Simulation summary

| formula | space group | case | method | remark | result |
|---|---|---|---|---|---|
| m-HfO2(010) sandwiched by W(110) electrodes | - | N on O's site (1.5 Å outside the electrode's outer plane; nearest its centre are N at 0.0 Å, W at 2.1 Å and Hf at 2.1 Å) in a stack | PBEsol on r²SCAN geometries | atoms' shifts narrowly missed their lab check; one small model of the interface; atoms move off their sites | O 1s ΔBE due to the defect (initial state, single atom, r = 3.5 Å from the defect centre) 0.01 eV; O 1s ΔBE due to the defect (initial state, single atom, r = 3.6 Å from the defect centre) -0.08 eV; O 1s ΔBE due to the defect (initial state, single atom, r = 3.7 Å from the defect centre) -0.09 eV; W 4f ΔBE due to the defect (initial state, single atom, r = 3.7 Å from the defect centre) 0.02 eV; initial-state W 4f BE shift due to the defect for the atom with the lower of 2 distinct values 3.8 Å from its center -0.46 eV; defect-induced W 4f BE shift without final-state effects (one atom 3.8 Å from the defect center, higher signed value of the 2 site types there) -0.05 eV |
| ZrO2 (orthorhombic, Pca21, polar) with 1.56% of the anions replaced by Se | - | homogeneous switching via polar/spacer layer exchange, stress-free Zr32O63Se cell | DFT (PBEsol) | not checked against measurements | transition-state energy for polarization switching, relative to the initial polar state 52.5 meV per formula unit; energy of the switched state referenced to the as-built state, dopants staying on the same sites 23.6 meV per formula unit; spontaneous polarisation along c, taken as half the switched charge 52.8 μC/cm² |
| Cu | Fm-3m, No. 225 | [1-10] step on the (110) surface, obtained from the unreconstructed stepped (9 9 -1) surface with single-layer steps and 16.1 Å terraces | LDA on rescaled PBEsol geometries | the same calculation in r2SCAN+rVV10 missed its lab check; not converged with the slab's thickness or the k-mesh | formation energy per step-edge period 9 meV; E_step per unit length 3.6 meV/Å |
| amorphous Si3N4 with 4.3 NH2 and 4.3 NH per nm² | - | band of the symmetric N-H stretch of weakly hydrogen-bonded NH2 bonded to Si (one mode per cell) at the reacting site after the step N-H* + Hf(NMe2)4 → N-Hf(NMe2)3* + HNMe2, 1.2 nm² cell | rev-vdW-DF2 | one small patch, and a learned potential made the glass; the product may have lower forms | ⟨d⟩ of the stretching bonds 1.024 angstrom |
| amorphous Al2O3 with 7.2 OH per nm² | - | surface Al atom (bonded to 4 O, and to N of the adsorbate; 1.8 Å below the adsorbate-free surface's top heavy atom) beside intact adsorbed Hf(NEtMe)4, coverage 0.45 per nm² | PBEsol ΔSCF on r²SCAN+rVV10 geometries | its lab check passed, but had no case like this; one small patch, and a learned potential made the glass; the surface is metastable, as it has a lower form; its calibration, in a metal, may not carry over; at best metastable, as a reacted form is lower | BE(Al 2p3/2) relative to E_vac of the surface prior to adsorption (single-line experimental calibration) 79.12 eV |
| Cl-modified Al(111) (4.8 Cl nm⁻² added to the bare surface) | - | recoil ejection of AlCl from the surface, kick along the outward normal to the group fragment of 1 Al and 1 Cl as a whole with ligands that it shared with its neighbours, which has 9 Al-Al and 1 Cl-Al bonds to the surface and whose Al lies 5.60 Å below the highest atom, 0.83 nm² cell at 0 K, one trajectory after a recoil of 5.005 eV, the departing fragment being the kicked atoms with any ligands that hung on them, less any that have broken away | r²SCAN molecular dynamics | - | out-of-plane kinetic energy of the departing fragment at 14.52 fs 4.43 eV; out-of-plane kinetic energy of the departing fragment at 29.34 fs 3.30 eV; out-of-plane kinetic energy of the departing fragment at 45.73 fs 1.96 eV; out-of-plane kinetic energy of the departing fragment at 70.41 fs 0.85 eV; out-of-plane kinetic energy of the departing fragment at 107.65 fs 0.36 eV; out-of-plane kinetic energy of the departing fragment at 205.04 fs 0.13 eV |
| an O vacancy near the interface of HfO2/SiO2 on Si0.75Ge0.25(001) strained to Si | - | 2.6 Å into the amorphous SiO2 from interface 1, the upper (001) face of Si0.75Ge0.25 against SiO2, total charge 0, reaction: among the atoms of Si-Si + a free H atom, a step that breaks Si-H and forms Si-Si and Si-H | r2SCAN meta-GGA | one path at one site in one model; a more direct path may be much lower; the start was held apart, and is no minimum; only H's modes are counted, with one too many at the saddle; not checked against measurements | ΔZPE of the forward barrier for H -0.035 eV; ΔZPE of the forward barrier for D -0.025 eV; zero-point energy correction to the reverse barrier for hydrogen -0.032 eV; zero-point shift of the backward barrier, ²H -0.023 eV; ZPE(final state) − ZPE(initial state), H isotope -0.003 eV; ZPE correction to ΔE_rxn with D in place of H -0.002 eV |
| c-In2O3 | - | Mg–Mg complex (Mg_In–Mg_In), charge -1, spin 1/2, on the In site with 6 O at a mean 2.18 Å and the In site with 6 O at a mean 2.19 Å, about C1 symmetry, nucleus: In with 6 O at 2.14 to 2.24 Å, 4.69 Å from the atom with the most spin | PBEsol on HSE06 geometries | this charge is never the stable one; the isotropic part lacks core polarization | Fermi contact hyperfine parameter a of ¹¹⁵In -58.0 MHz; axial hyperfine parameter b for indium-115 (with A∥ = a + 2b) 4.16 MHz |
| ZrB2 | P6/mmm, No. 191 | Sc diffusion by exchange with a vacancy, replacing zirconium, with a zirconium-site vacancy as its partner | RPBE on r²SCAN geometries | not checked against measurements; may not be converged with the cell's size | solute–vacancy binding energy (positive = attractive) -0.17 eV |
| clean MgO(100) | - | reaction Mg* + 2 HCl(g) + 2 THF(g) → Mg vacancy holding 2 H + MgCl2(THF)2(g) at a top Mg atom (originally bonded to 5 O), lateral cell area of 1.41 nm² | HSE06-D3(BJ)//r²SCAN+rVV10 | not checked against measurements | overall reaction energy per removed atom -1.13 eV |
| bare Ti(0001) surface | - | reaction AlMe3 → AlMe2* + Me* (dissociative adsorption), 1.19 nm² slab cell | rev-vdW-DF2//r²SCAN+rVV10 | r2SCAN+rVV10 missed its lab check on barriers; its electronic state is in doubt; r2SCAN+rVV10's magnetism here may be an artefact | transition-state energy relative to the adsorbed state 0.08 eV; ΔE‡ measured from the infinitely separated reactants -2.45 eV |
| GaF3(01-12) at its fivefold site | - | reaction Ga* + 3 F* + 2 NMe3(g) → Ga vacancy + GaF3(NMe3)2(g) at a top Ga atom (originally bonded to 5 F), 2.01 nm² cell | r²SCAN+rVV10 | not checked against measurements | overall reaction energy per removed atom 1.56 eV |
| (101) surface of α-cristobalite SiO2 with 4.9 Q³ silanols/nm² | - | band of the Si-O stretch of OH bonded to Si (mixed with the bend of OH bonded to Si; motion of the slab's own bonds; the higher in wavenumber of 2 such; 5 modes per cell) at the reacting site before the step B-O-H* + HfCl4 → B-O-HfCl3* + HCl (earlier: BCl3 binds at O-H and loses Cl as HCl, then H2O replaces the grafted group's Cl with OH, releasing HCl (twice)), lateral cell size 1.6 nm² | DFT (PBEsol) | not checked against measurements; rough, from few k-points | sum of the two in-plane components of the infrared intensity per cell 440 km/mol |
| surface reaction SiH2I2(a) → SiH2I(a) + I(a) on the Si termination of tetragonal WSi2(112) in the presence of 5.6 preadsorbed I atoms per nm² | - | simulation cell of 1.24 nm² in the surface plane | harmonic transition-state theory on optB88-vdW//rev-vdW-DF2 | the same calculation in rev-vdW-DF2 missed its lab check on clean surfaces' barriers; the surface itself rearranges; the layer rearranges into a higher form than its reference, and a lower one may exist; an adsorbed state may be short-lived; the layer has a lower arrangement that the search missed; may include a further rebuilding of the surface | log10 of the reverse rate coefficient in s⁻¹ per surface site at 300 °C, for unit coverages of the reacting species 1.5 |
| Al at the Σ5 (210)/[001] symmetric tilt GB in body-centred cubic W | - | segregation site: most open W, boundary area per solute atom = 0.90 nm² | r2SCAN meta-GGA | this method missed its lab check | energy change on moving the solute from a substitutional site in bulk W to the segregation site -0.19 eV |
| α-phase Ga2O3 (space group R-3c) with 3.12% of the Ga atoms replaced by Si (1.3×10²¹ cm⁻³) | - | neutral dopants in a periodic supercell, undoped r2SCAN lattice parameters, without SOC | r2SCAN meta-GGA | not checked against measurements | Fermi level relative to the conduction band minimum 1.273 eV |
| reactant complex of the gas-phase ligand exchange Ti(CH3CH(CH3)O)4 + SiH2Cl2 → Ti(CH3CH(CH3)O)3Cl + SiH2ClOCH(CH3)2 | - | S = 0 | ωB97X-D3(BJ) | - | d(Si–O) for the bond formed by the reaction 2.61 angstrom; MBO of the Si–O bond that forms in the reaction 0.08 |
| amorphous In-Ga-Zn oxide (In:Ga:Zn = 5:1:6) | - | O atom (bonded to 2 In and 2 Zn; 3.41 Å from the defect) at an O vacancy (charge 0; the missing O was bonded to 2 In and 2 Zn; nearest metals In at 1.6 Å, In at 1.9 Å, Zn at 2.3 Å, Zn at 2.7 Å and Zn at 2.9 Å) | r2SCAN meta-GGA | such values missed their lab check; a learned potential made the glass | ¹⁷O C_Q 2.01 MHz; η (EFG) 0.45 |
| Cu2O | Pn-3m | Zn on Cu's site next to Zn on Cu's site, in its lowest form at each charge | DD-r²SCAN | not checked against measurements | Ω_rel at q = 0 3.8 Å3; lower bound over defect orientations of the formation energy change per unit tensile biaxial strain in the (001) plane, defect charge 0 -39 meV/%; largest (most positive or least negative) strain derivative of the formation energy among defect orientations, (001) biaxial tension, q = 0 8 meV/%; minimum ∂E_form/∂ε over orientations, uniaxial tension along [110] with lateral relaxation, charge state 0 -32 meV/%; rate of change of the formation energy with uniaxial-stress tensile strain along [110], q = 0, highest value over orientations 10 meV/% |
| MoO2Br2(ads) → MoOBr2(ads) + O(ads) on Mo(321) at a CH3 precoverage of 7.2 nm⁻² | - | simulation cell of 1.11 nm² in the surface plane | harmonic transition-state theory on r²SCAN+rVV10//rev-vdW-DF2 | the same calculation in rev-vdW-DF2 missed its lab check on clean surfaces' barriers; the layer rearranges into a higher form than its reference, and a lower one may exist; the barrier may be too high, as the path starts above the reactants' lowest state; the search may have missed a lower arrangement of the layer; may be too fast, as any rise to the separated fragments isn't counted | base-10 logarithm of the forward reaction rate constant in s⁻¹ at 200 °C 2.7; base-10 logarithm of the forward reaction rate constant in s⁻¹ at 300 °C 4.5; base-10 logarithm of the forward reaction rate constant in s⁻¹ at 400 °C 5.7 |
| zinc-blende ZnSe | - | Ti atom occupying a Zn lattice site (Ti_Zn), total spin moment of 1 μB in the +1 charge state and 2 μB in the 0 charge state | DD-r²SCAN | such values missed their lab check | 0 K emission peak width (FWHM) for capture of a CBM electron by the +1 charge state 0.20 eV; FWHM at 0 K of the luminescence from hole capture by a centre of charge 0 0.20 eV |
| wurtzite GaN | - | Fe–P complex (Fe_Ga–P_N), charge -1, spin 2, about Cs symmetry, nucleus: Ga with 3 N at 1.95 Å and 1 P at 2.20 Å, 3.75 Å from the atom with the most spin | r²SCAN on HSE06 geometries | - | CQ(⁶⁹Ga) -11.6 MHz; atomic spin population (Voronoi partitioning) 0.004 electrons |
| IrAl | Pm-3m | Ru migration by the vacancy mechanism, on Ir's site, paired with a vacancy of Ir | RPBE on r²SCAN geometries | the same calculation in r2SCAN missed its lab check; an upper bound | activation energy for diffusion with a frozen-in vacancy concentration 4.81 eV |
| H–Si(111) (one Si–H bond per top-layer atom) | - | F atom (bonded to Ta; F-Ta 1.84 Å) of intact adsorbed TaF5, coverage = 0.87/nm2 | PBEsol ΔSCF on r²SCAN+rVV10 geometries | its lab check passed, but had no case like this | BE(F 1s) relative to E_vac of the surface prior to adsorption (single-line experimental calibration) 691.49 eV |